First-principles data

The perfect a/2⟨110⟩ edge dislocation with a ⟨110⟩ line on {001} in BN (space group F-43m, No. 216) (Burgers vector 1/2⟨110⟩, line along ⟨110⟩, glide plane (001), lowest core structure found, dipole array with cores 11 Å apart) was studied in dielectric-dependent r2SCAN hybrid on r2SCAN geometries (remark: not checked against measurements; the crystal between the cell's cores is strongly sheared), where its line energy (core and elastic parts, mean of the B and N cores) equals 3.748 eV/Å.

Within HSE06 on r2SCAN geometries, the Frank partial of vacancy type in BAs (space group F-43m) (Burgers vector 1/3⟨111⟩, line along ⟨110⟩, fault plane (111), core structure: 5/7 ring, with every atom fourfold, dipole array with cores 14 Å apart) (remark: not checked against measurements; the cell has little or no gap, so it may not be converged; an electronic state is unsure) is found to have a line energy (core, elastic and stacking fault parts, mean of the As and B cores) of 2.044 eV/Å.